DFT results

* (110)-oriented Ni<sub>3</sub>Ca<sub>2</sub>O<sub>8</sub> surface (C2/m), 10.0 Å thick film: LDA (remark: doubtful: it includes the strain energy of another functional's geometry) surface energy 1.37 J/m²
* (10-10)-oriented GaIn<sub>2</sub>As<sub>2</sub>Sb surface (P-3m1), 13.6 Å thick film: vdW-DF2 (remark: doubtful: it includes the strain energy of another functional's geometry) surface energy 0.26 J/m²
* (010)-oriented Zn<sub>4</sub>HgS<sub>2</sub>Te<sub>3</sub> surface (Cm), 6.2 Å thick film: LDA (remark: doubtful: it includes the strain energy of another functional's geometry) surface energy 0.49 J/m²
* (010)-oriented CaP<sub>4</sub> surface (P2<sub>1</sub>/c), 12.9 Å thick film: r²SCAN+D3(BJ)-ATM surface energy 0.93 J/m²
* (010)-oriented TaMoTiC<sub>3</sub> surface (C2/m), 4.6 Å thick film: r²SCAN surface energy 3.53 J/m²
* (11-20)-oriented Ba<sub>4</sub>SSe<sub>3</sub> surface (R-3m), 11.5 Å thick film: SOGGA (remark: doubtful: it includes the strain energy of another functional's geometry) surface energy 0.68 J/m²
* (001)-oriented VYGe surface (P4/nmm), 7.6 Å thick film: MACE-MPA-0 (machine-learned potential) surface energy 1.01 J/m²
* (100)-oriented KCO<sub>2</sub>H surface (Cmcm), 11.7 Å thick film: WC (remark: doubtful: it includes the strain energy of another functional's geometry) surface energy 0.24 J/m²
* (110)-oriented Ni<sub>5</sub>Si<sub>2</sub> surface (Cccm), 10.0 Å thick film: r²SCAN+rVV10 surface energy 2.24 J/m²
* AgAlTe<sub>2</sub> (silver aluminum telluride) (Pmn2<sub>1</sub>), (110) facet, 7.9 Å thick film: r²SCAN surface energy 0.24 J/m²
* (11-20)-oriented GaCdSbSe surface (R3m), 19.4 Å thick film: PBEsol surface energy 0.42 J/m²
* (0001)-oriented Zn<sub>3</sub>Ca<sub>2</sub>Sr<sub>2</sub> surface (R-3m), 8.8 Å thick film: optPBE-vdW surface energy 0.34 J/m²
* (100)-oriented TiAl3-type Pt<sub>3</sub>V surface, 3.8 Å thick film: MEAM (force field) surface energy 2.54 J/m²
* (100)-oriented Al<sub>4</sub>RhIr<sub>3</sub> surface (I4/mmm), 10.6 Å thick film: optB88-vdW (remark: doubtful: it includes the strain energy of another functional's geometry) surface energy 1.89 J/m²
* BaSiTe3 (P-1), (001) surface, 7.9 Å film: vdW-DF2 (remark: doubtful: it includes the strain energy of another functional's geometry) surface energy 0.25 J/m²
* (101)-oriented ZnAg<sub>4</sub>Ca<sub>5</sub> surface (P4/mmm), 10.7 Å thick film: LDA (remark: doubtful: it includes the strain energy of another functional's geometry) surface energy 1.00 J/m²